Simulation summary

Q: What does PBE give for the (11-20) surface of CaFCl (P63/mmc) (7.9 Å film)?
A: The surface energy σ is 0.43 J/m².

Q: What does PBEsol give for the (11-20) surface of CaCuP (P63/mmc) (6.0 Å film)?
A: The surface energy σ is 1.31 J/m².

Q: What does PBE give for the (11-20) face of Ti2InC (titanium indium carbide) (P63/mmc) (slab thickness = 4.7 Å)?
A: The surface energy σ is 2.12 J/m².

Q: What does PBEsol give for the (0001) face of D019 Co3Nb (slab thickness = 6.2 Å) (remark: doubtful: it includes the strain energy of another functional's geometry)?
A: The surface energy σ is 3.01 J/m².

Q: What does SevenNet-l3i5 (machine-learned potential) give for the (001) face of intermetallic CoFe (Imma) (slab thickness = 11.9 Å)?
A: The surface energy σ is 2.62 J/m².

Task: estimate the PBE result for the (100) surface of D023 ZrAl3 (I4/mmm) (4.0 Å film) (remark: doubtful: it includes the strain energy of another functional's geometry).
Answer: surface energy σ 1.78 J/m²

Task: estimate the PET-OMat-S (machine-learned potential) result for the (100) face of intermetallic Mn2Al5 (P4/mbm) (slab thickness = 4.4 Å).
Answer: surface energy σ 1.58 J/m²

Q: What does r2SCAN give for the (010) face of marcasite-type FeSe2 (slab thickness = 11.6 Å) (remark: doubtful)?
A: The surface energy σ is 1.11 J/m².